Computed values

Formula  Symmetry  System  Functional  Remark  Result
SnAu2Rb2  C2/c  -  DFT-r2SCAN  -  states at the Fermi level 0.22 per eV per atom
Tl2OsBr2Cl4  C2/m  -  r2SCAN+rVV10  -  band centre from the valence band top (filled shells, Br 4p) -2.94 eV; electrons per atom (filled shells, Cl 3p) 5.3; band centre from the valence band top (filled shells, Cl 3p) -3.48 eV
Pd13La3B2  P6/mmm  -  DFT-r2SCAN  -  shear modulus 51.8 GPa; Young's modulus 138 GPa; Poisson ratio 0.33; density 9.75 g/cm³; hydrostatic bulk modulus 139 GPa; universal anisotropy index 0.28
CrCaB3O7  Cmme  -  DFT-HSE06  -  calculated band gap 4.56 eV
Y6Te3Se2  R-3m  -  r2SCAN+rVV10  metallic, and in good metals electrons carry most of the heat  bulk over shear modulus 2.00; longitudinal sound speed 4.41 km/s; transverse sound speed 2.42 km/s; mean sound speed 2.69 km/s; Debye temperature 265 K; minimum lattice thermal conductivity 0.56 W/(m K)
YTeO3(NO3)  Cmce  -  r2SCAN+rVV10  -  field gradient Vzz (Y) 10.1 ×10²¹ V/m²; field gradient's asymmetry (Y) 0.37; field gradient Vzz (N) 1.06 ×10²¹ V/m²; field gradient's asymmetry (N) 0.21; quadrupole coupling size (N) 0.526 MHz; highest NQR line (N) 0.423 MHz
Au9Ag2La3  Immm  -  DFT-r2SCAN  -  calculated band gap with spin-orbit coupling 0.00 eV
PdAgNa2Cl6  P1  -  DFT-r2SCAN  -  mean Bader charge (Na) 0.89 e; mean Bader charge (Ag) 0.71 e; mean Bader charge (Pd) 0.92 e; mean Bader charge (Cl) -0.57 e
SnMnAg2Te4  Pmn21  Mössbauer signal from 119Sn nuclei  r2SCAN+rVV10  -  isomer shift against CaSnO3 or SnO2 (Sn) 1.93 mm/s; quadrupole splitting (Sn) -0.14 mm/s; field gradient Vzz (Sn) 1.58 ×10²¹ V/m²; field gradient's asymmetry (Sn) 0.71
OsCeSi  P4/nmm  -  DFT-r2SCAN  -  permittivity at 633 nm (ε1) 3.3; permittivity at 633 nm (ε2) 15
Ni5Si3  C2/c  -  DFT-r2SCAN  -  unscreened plasma energy of free electrons 3.67 eV; least unscreened plasma energy over polarisations 3.52 eV; lowest plasmon 20.37 eV; plasmonic quality −ε1/ε2 at 633 nm 0.33; sunlight absorbed by an opaque piece 41 %; daylight through a 10 nm film 34 %
GaY3Si3  Imm2  -  DFT-r2SCAN  -  calculated band gap 0.00 eV
W2CaO6  P1  -  r2SCAN+U  -  bulk modulus 163 GPa
KMo2P4O14  P-1  -  r2SCAN+U  -  energy of formation -2.42 eV/atom
Mn2LiNa3O6  C2/m  -  r2SCAN+U  -  net moment 0.00 μB/atom
ScPaSr2As4  P2/m  -  DFT-HSE06  -  calculated band gap 0.74 eV
HgAsF7  P21/c  -  r2SCAN+rVV10  -  bulk over shear modulus 3.25; longitudinal sound speed 2.13 km/s; transverse sound speed 1.00 km/s; mean sound speed 1.12 km/s; Debye temperature 139 K; minimum lattice thermal conductivity 0.40 W/(m K)
SrIrIn2Ga2  Pmma  193Ir Mössbauer spectrum  DFT-r2SCAN  -  isomer shift against Ir metal (Ir) -0.18 mm/s
Y6NiTe5  C2/m  -  r2SCAN+rVV10  -  interband ε2 (0.5 eV) 23; interband ε2 (0.75 eV) 16; interband ε2 (1 eV) 14; interband ε2 (1.25 eV) 12; interband ε2 (1.5 eV) 8.3; interband ε2 (2 eV) 4.8
Pd7MnTe2  I4/mmm  -  DFT-r2SCAN  -  interband ε2 (0.5 eV) 49; interband ε2 (0.75 eV) 44; interband ε2 (1 eV) 41; interband ε2 (1.25 eV) 34; interband ε2 (1.5 eV) 33; interband ε2 (2 eV) 24
Ni2KS2  I4/mmm  -  DFT-r2SCAN  -  log moment slope with log volume 1.35; hydrostatic bulk modulus 47.3 GPa
Cr2GeVTe6  R3  -  r2SCAN+rVV10  -  plasma frequency 1.47 eV; rms Fermi velocity 2.39 ×10⁵ m/s; resistivity times mean free path 63.5 ×10⁻¹⁶ Ω m²; lowest plasma frequency 1.37 eV; highest plasma frequency 1.64 eV; resistivity times mean free path along best axis 50.5 ×10⁻¹⁶ Ω m²
AlCsAs2O7  P-1  -  DFT-r2SCAN  -  electron density of states mass 0.49 m_e; effective density of conduction states at 300 K 8.5e+18 per cm³; distance to the next conduction band 1.42 eV; hole mass 6.0 m_e; hole density of states mass 8.0 m_e; effective density of valence states at 300 K 5.7e+20 per cm³
AcP5  P21/m  -  DFT-r2SCAN  -  nearest neighbours (P–P) 2.16 Å; nearest neighbours (Ac–P) 3.16 Å
YZr2NiCu2Al3  Amm2  -  DFT-r2SCAN  -  states at the Fermi level 0.63 per eV per atom
W2N3  Cm  -  DFT-r2SCAN  -  resistivity times mean free path along worst axis 319 ×10⁻¹⁶ Ω m²
1:2 ordered perovskite Ta2NiSr3O9  -  -  r2SCAN+U  -  distance to the next valence band of its spin 0.03 eV
Au4AgCu5  Pmmm  -  DFT-r2SCAN  -  unscreened plasma energy of free electrons 8.17 eV; least unscreened plasma energy over polarisations 7.86 eV; plasmonic quality −ε1/ε2 at 633 nm 1.5; sunlight absorbed by an opaque piece 21 %; daylight through a 10 nm film 43 %; width of hyperbolic range 0.00 eV
Sn3AgLa3  C2/m  -  DFT-r2SCAN  -  plasma frequency 1.54 eV; rms Fermi velocity 2.56 ×10⁵ m/s; resistivity times mean free path 58.3 ×10⁻¹⁶ Ω m²; lowest plasma frequency 1.39 eV; highest plasma frequency 1.77 eV; resistivity times mean free path along best axis 46.4 ×10⁻¹⁶ Ω m²
ScGaAl  P-6m2  -  DFT-r2SCAN  -  wavelength (dip in reflectance) 510 nm; reflectance (dip in reflectance) 46 %
AlMnPd2  P4/mmm  -  DFT-r2SCAN  -  mean Bader basin volume (Pd) 19.9 Å³; mean Bader basin volume (Mn) 10.9 Å³; mean Bader basin volume (Al) 7.5 Å³
Gd2O3  R-3c  -  DFT-r2SCAN  -  electron density of states mass 0.63 m_e; effective density of conduction states at 300 K 1.2e+19 per cm³; distance to the next conduction band of its spin 0.46 eV; hole mass 3.2 m_e; hole density of states mass 11 m_e; effective density of valence states at 300 K 8.8e+20 per cm³